{"formula": "Pd7Tl", "sg": "Fm-3m", "xc": "HSE06", "density of states within about 0.2 eV of the Fermi level [states/eV per atom]": 1.012}
{"formula": "Al5CoMn4", "sg": "P4/mmm", "case": "+1% biaxial strain in the (001) plane, other dimensions held", "xc": "PBEsol", "density of states within about 0.2 eV of the Fermi level [states/eV per atom]": 0.480, "spin polarisation near the Fermi level [%]": -29.15, "largest spin moment on one atom [μB]": 2.268, "energy relative to the unstrained cell [meV/atom]": 2.643, "mean in-plane stress, positive in tension [GPa]": 3.475}
{"formula": "PtAg", "sg": "R-3m", "xc": "MS1", "density of states within about 0.2 eV of the Fermi level [states/eV per atom]": 0.714, "mean Fermi velocity [10⁵ m/s]": 5.071}
{"formula": "Ca2PdAu3Cd2", "sg": "P3m1", "xc": "HSE06", "density of states within about 0.2 eV of the Fermi level [states/eV per atom]": 0.389}
{"formula": "LaP2Pt2Sr", "sg": "P-3m1", "xc": "HSEsol", "density of states within about 0.2 eV of the Fermi level [states/eV per atom]": 0.151}
{"formula": "C2SbSnZr4", "sg": "P-6m2", "case": "at 9 GPa", "xc": "PBEsol", "density of states within about 0.2 eV of the Fermi level [states/eV per atom]": 0.425}
{"formula": "Co2Ga2IrMn2Pd", "sg": "P-4m2", "case": "at 2 GPa", "xc": "r²SCAN", "density of states within about 0.2 eV of the Fermi level [states/eV per atom]": 0.326, "spin polarisation near the Fermi level [%]": 26.83, "largest spin moment on one atom [μB]": 3.539}
{"formula": "NbMoAl6", "sg": "P4/mmm", "case": "-3% uniaxial strain along [001]", "xc": "optB88-vdW", "density of states within about 0.2 eV of the Fermi level [states/eV per atom]": 0.517, "energy relative to the unstrained cell [meV/atom]": 9.967, "uniaxial stress, positive in tension [GPa]": -7.007}